Calculated properties

| Compound | Symmetry | Theory | Remark | Alloy formation energy referenced to the Im-3m phases of niobium and titanium [meV atom⁻¹] |
|---|---|---|---|---|
| TiNb3 | Fm-3m, #225 | DFT-PBEsol | doubtful: it includes the strain energy of another functional's geometry | 7.523 |